cubic CuFe2Se4 in Fd-3m was studied in PBEsol (remark: doubtful: it includes the strain energy of another functional's geometry), where its formation energy from the elements equals -0.3 eV per atom. Within PBEsol, rhombohedral Si2VMo2N5 in R3m is found to have a formation energy from the elements of -0.6 eV per atom. Within SCAN, tetragonal HfTaNbN3 in I4mm (remark: doubtful: it includes the strain energy of another functional's geometry) is found to have a formation energy from the elements of -1.4 eV per atom. Within PBEsol, CrAu7 in Fm-3m is found to have a formation energy from the elements of 0.1 eV per atom. orthorhombic Sr3HfPb2O9 in Cmmm was studied in PBEsol, where its formation energy from the elements equals -2.3 eV per atom. cubic CuGa4 in Im-3m was studied in LDA (remark: doubtful: it includes the strain energy of another functional's geometry), where its formation energy from the elements equals 0.1 eV per atom. tetragonal Pb2ZrSnO6 in I4/m was studied in PBE, where its formation energy from the elements equals -1.9 eV per atom. 4Hb-tantalum(IV) selenide was studied in PBE+D3(BJ), where its formation energy from the elements equals -0.8 eV per atom. MgCdZn6S8 in P-42m was studied in PBE+D3(BJ), where its formation energy from the elements equals -0.9 eV per atom. Within rSCAN, rock-salt magnesia is found to have a formation energy from the elements of -3.1 eV per atom. When MgO (Fm-3m) is measured, the formation enthalpy is -601.2 kJ/mol (periclase, 298 K). tetragonal ordered Hf0.5Zr0.5O2 in I4_1/a was studied in PBEsol (remark: doubtful: it includes the strain energy of another functional's geometry), where its formation energy from the elements equals -3.5 eV per atom. orthorhombic WHf3O8 in Cmmm was studied in PBEsol (remark: doubtful), where its formation energy from the elements equals -3.1 eV per atom. Within PBEsol, hexagonal Cd3BiPAs2 in P-6m2 is found to have a formation energy from the elements of 0.1 eV per atom. orthorhombic In3PSb2 in Cmcm was studied in MACE-MPA-0 (machine-learned potential) (remark: doubtful: the cells may differ in a second way, such as a distortion that only some of them made, so their differences needn't come from the stated change), where its formation energy from the elements equals 0.0 eV per atom. triclinic MnFeB2O6 in P-1 was studied in PBE+U, where its formation energy from the elements equals -2.3 eV per atom. monoclinic Al6PAs3Sb2 in Cm was studied in PBE, where its formation energy from the elements equals -0.4 eV per atom. rhombohedral ordered AlSb0.5P0.5 in R3m was studied in PBEsol, where its formation energy from the elements equals -0.3 eV per atom. monoclinic TaW5N6 in Pm was studied in PET-OMat-S (machine-learned potential), where its formation energy from the elements equals -0.4 eV per atom. cubic Fe3N4 in Fd-3m was studied in AM05 (remark: doubtful: it includes the strain energy of another functional's geometry), where its formation energy from the elements equals 0.1 eV per atom. ReSSe in P-6m2 was studied in LDA, where its formation energy from the elements equals -0.3 eV per atom. Within MACE-MPA-0 (machine-learned potential), ScSn2NbO6 in P4/mmm is found to have a formation energy from the elements of -2.3 eV per atom. TaMoN2 in P-3m1 was studied in PBEsol, where its formation energy from the elements equals -0.9 eV per atom. monoclinic ordered Sn0.125Si0.875 in Cm was studied in MACE-MPA-0 (machine-learned potential), where its formation energy from the elements equals 0.1 eV per atom. tetragonal KScHf2O6 in P4/mmm was studied in SevenNet-l3i5 (machine-learned potential), where its formation energy from the elements equals -3.0 eV per atom.